Calculated properties

bare Si(100), with buckled dimers (p(2×2)), C atom (bonded to 3 H and N; one of 2 alike) of intact adsorbed SiMe3(NMe2), coverage 0.85 per nm²; r2SCAN on r2SCAN+rVV10 geometries; ground-state Bader charge of C 0.23 e; Bader charge on C in the core-hole state, including the charge of the hole -0.82 e; extra electrons in the adsorbate's Bader volumes with the core hole relative to the ground state (overestimate of charge transfer) 0.21
clean α-Al2O3(0001) surface, C atom (in C3H9Si; bonded to 3 H and Si; C-Si 1.90 Å) of the adsorbed product of the step SiMe3Cl → SiMe3* + Cl*, at a coverage of 0.73/nm²; r2SCAN on r2SCAN+rVV10 geometries (remark: the product may have lower forms); ground-state Bader charge of C -0.76 e; Bader charge on C in the core-hole state, including the charge of the hole -1.42 e; extra electrons in the adsorbate's Bader volumes with the core hole relative to the ground state (overestimate of charge transfer) 0.12
bare Mo(110), C atom (bonded to H, 2 C and Mo, and to Mo of the surface; C-C 1.44 to 1.48 Å, C-Mo 2.40 Å, C-surface Mo 2.55 Å; one of 2 alike) of intact adsorbed Mo(C6H6)2, coverage 0.89 per nm²; r2SCAN on r2SCAN+rVV10 geometries (remark: partly dissociated, with a bond stretched by over 18%; at best metastable, as a reacted form is lower); ground-state Bader charge of C -0.29 e; Bader charge on C in the core-hole state, including the charge of the hole -1.25 e; extra electrons in the adsorbate's Bader volumes with the core hole relative to the ground state (overestimate of charge transfer) 0.84; spread of initial-state C 1s binding-energy shifts over like sites (maximum minus minimum) 0.12 eV
adsorbate-free W(110), C atom (bonded to H and 2 C, and to W of the surface; C-C 1.44 to 1.46 Å, C-surface W 2.51 Å) of intact adsorbed pyridine, at a coverage of 0.88/nm²; r2SCAN on r2SCAN+rVV10 geometries; ground-state Bader charge of C -0.26 e; Bader charge on C in the core-hole state, including the charge of the hole -1.24 e; extra electrons in the adsorbate's Bader volumes with the core hole relative to the ground state (overestimate of charge transfer) 0.84
clean RuAl(110) slab, C atom (in C2H6FSi; bonded to 3 H and Si; one of 2 alike) of reacted SiMe3F (split into C2H6FSi (on Ru) and CH3 (on Ru)), at a coverage of 1.00/nm²; r2SCAN on r2SCAN+rVV10 geometries (remark: other products may be lower); ground-state Bader charge of C -0.69 e; Bader charge on C in the core-hole state, including the charge of the hole -1.36 e; extra electrons in the adsorbate's Bader volumes with the core hole relative to the ground state (overestimate of charge transfer) 0.59
bare Ru(0001), C atom (in C6H13S; bonded to 3 H and C) of reacted HexSH (split into C6H13S (on Ru) and H (on Ru)), coverage 0.99 per nm²; r2SCAN on r2SCAN+rVV10 geometries (remark: other products may be lower); ground-state Bader charge of C -0.04 e; Bader charge on C in the core-hole state, including the charge of the hole -1.11 e; extra electrons in the adsorbate's Bader volumes with the core hole relative to the ground state (overestimate of charge transfer) 0.39
adsorbate-free Ir(111), C atom (bonded to H, 2 C and Mg; one of 4 alike) of intact adsorbed MgCp2, at a coverage of 0.98/nm²; r2SCAN on r2SCAN+rVV10 geometries (remark: partly dissociated, with a bond stretched by over 18%; a charge-transfer final state, so the main line may lie higher); Bader charge on C in the core-hole state, including the charge of the hole -1.29 e; extra electrons in the adsorbate's Bader volumes with the core hole relative to the ground state (overestimate of charge transfer) 0.70
a-SiO2 (4.1 OH/nm²), C atom (in a molecule with no bond to the surface; bonded to 3 H and C) of intact adsorbed EtSH, at a coverage of 0.69/nm²; r2SCAN on r2SCAN+rVV10 geometries (remark: one small patch, and a learned potential made the glass; the surface is metastable, as it has a lower form); ground-state Bader charge of C 0.06 e; Bader charge on C in the core-hole state, including the charge of the hole -1.09 e; extra electrons in the adsorbate's Bader volumes with the core hole relative to the ground state (overestimate of charge transfer) 0.07
clean NiAl(110) slab, C atom (in a molecule with no bond to the surface; bonded to 2 H and 2 C; one of 2 alike) of intact adsorbed Ru(EtCp)2, at a coverage of 1.08/nm²; r2SCAN on r2SCAN+rVV10 geometries; ground-state Bader charge of C 0.05 e
gaseous bis(acetylacetonato)tin (Sn(acac)2), C atom (bonded to 3 H and C; one of 4 alike), in the isolated-molecule limit; r2SCAN on r2SCAN+rVV10 geometries; ground-state Bader charge of C 0.04 e; Bader charge on C in the core-hole state, including the charge of the hole -1.10 e; spread of initial-state C 1s binding-energy shifts over like sites (maximum minus minimum) 0.09 eV
c-BN, H–C defect pair (H_i–C_B), charge 0, atom: C with 1 H at 1.08 Å and 3 N at 1.48 Å, part of the defect; r2SCAN; ground-state Bader charge of C 0.64 e
adsorbate-free Rh(111), C atom (bonded to 3 H and N; one of 3 alike) of intact adsorbed NMe3, at a coverage of 1.01/nm²; r2SCAN on r2SCAN+rVV10 geometries; ground-state Bader charge of C 0.26 e; Bader charge on C in the core-hole state, including the charge of the hole -0.80 e; extra electrons in the adsorbate's Bader volumes with the core hole relative to the ground state (overestimate of charge transfer) 0.40
Si3N4(0001) (β phase, NH2: 6.0 nm⁻², NH: 6.0 nm⁻²), C atom (bonded to H, O and 2 C) of intact adsorbed AlMe2(OiPr), at a coverage of 0.67/nm²; r2SCAN on r2SCAN+rVV10 geometries; ground-state Bader charge of C 0.58 e; Bader charge on C in the core-hole state, including the charge of the hole -0.54 e; extra electrons in the adsorbate's Bader volumes with the core hole relative to the ground state (overestimate of charge transfer) 0.08
gaseous (tert-butylimido)tris(diethylamido)niobium (Nb(NtBu)(NEt2)3), C atom (bonded to 2 H, N and C; one of 6 alike), isolated molecule; r2SCAN on r2SCAN+rVV10 geometries; ground-state Bader charge of C 0.45 e; Bader charge on C in the core-hole state, including the charge of the hole -0.71 e; spread of initial-state C 1s binding-energy shifts over like sites (maximum minus minimum) 0.48 eV
clean Si-Co-Si trilayer-terminated CoSi2(111), C atom (bonded to H, 2 C and Hf; one of 5 alike) of intact adsorbed HfCp(NMe2)3, at a coverage of 0.91/nm²; r2SCAN on r2SCAN+rVV10 geometries; ground-state Bader charge of C -0.17 e; spread of initial-state C 1s binding-energy shifts over like sites (maximum minus minimum) 0.10 eV
bare a-InGaZnO4 surface, C atom (bonded to 3 H and Pt; one of 3 alike) of intact adsorbed Pt(MeCp)Me3, at a coverage of 0.86/nm²; r2SCAN on r2SCAN+rVV10 geometries (remark: one small patch, and a learned potential made the glass); ground-state Bader charge of C -0.06 e; Bader charge on C in the core-hole state, including the charge of the hole -1.05 e; extra electrons in the adsorbate's Bader volumes with the core hole relative to the ground state (overestimate of charge transfer) 0.14; spread of initial-state C 1s binding-energy shifts over like sites (maximum minus minimum) 0.26 eV